Simulation summary

With r²SCAN on r²SCAN+rVV10 geometries, we obtain for a surface Al atom (bonded to 3 N, and to O of the adsorbate; level with the adsorbate-free surface's top heavy atom; Al-N 1.80 to 1.90 Å, Al-adsorbate O 1.86 Å) beside reacted acetic acid (split into C2H3O2 (on Al) and H (on N)) on bare AlN(10-10) (coverage 1.08 per nm²) (remark: other products may be lower) a ground-state Bader charge of Al of 2.42 e and a Bader charge on Al in the core-hole state, including the charge of the hole of 2.75 e. With r²SCAN on r²SCAN+rVV10 geometries, we obtain for a surface Al atom (bonded to 5 O, and to N of the adsorbate; 1.9 Å below the adsorbate-free surface's top heavy atom) beside intact adsorbed imidazole on amorphous Al2O3 with 7.2 OH groups/nm² (surface concentration Γ = 0.90 nm⁻²) (remark: one small patch, and a learned potential made the glass; the surface is metastable, as it has a lower form) a ground-state Bader charge of Al of 2.52 e and a Bader charge on Al in the core-hole state, including the charge of the hole of 2.95 e. With r²SCAN on r²SCAN+rVV10 geometries, we obtain for a surface Al atom (bonded to 6 Ru and 4 Al, and to Br of the adsorbate; 0.1 Å below the adsorbate-free surface's top heavy atom; one of 2 alike) beside reacted SiBr4 (split into BrSi (on Ru), 2 × Br (on Al and Ru) and Br (on Ru)) on pristine RuAl (110) facet (surface concentration Γ = 1.00 nm⁻²) (remark: other products may be lower) a ground-state Bader charge of Al of 1.92 e, a Bader charge on Al in the core-hole state, including the charge of the hole of 0.54 e and a peak-to-peak variation of the initial-state aluminum 2p3/2 shift among like atoms of 0.12 eV. With r²SCAN on r²SCAN+rVV10 geometries, we obtain for a surface Al atom (bonded to 6 Ni and 3 Al, and to Cl and W of the adsorbate; 0.1 Å above the adsorbate-free surface's top heavy atom) beside reacted WCl6 (split into Cl4W (on Al and Ni) and 2 × Cl (on Al and Ni)) on bare NiAl(110) (coverage 1.08 per nm²) (remark: other products may be lower) a ground-state Bader charge of Al of 1.75 e and a Bader charge on Al in the core-hole state, including the charge of the hole of 0.25 e. With r²SCAN on r²SCAN+rVV10 geometries, we obtain for an Al atom (bonded to 3 C, and to Si of the surface) of intact adsorbed AlEt3 on bare Si(100) p(2×2) surface with tilted dimers (surface concentration Γ = 0.85 nm⁻²) (remark: at best metastable, as a reacted form is lower) a ground-state Bader charge of Al of 2.20 e, a Bader charge on Al in the core-hole state, including the charge of the hole of 1.89 e and an adsorbate's uptake of Bader electrons in response to core ionisation (overstates the charge transfer) of 0.65.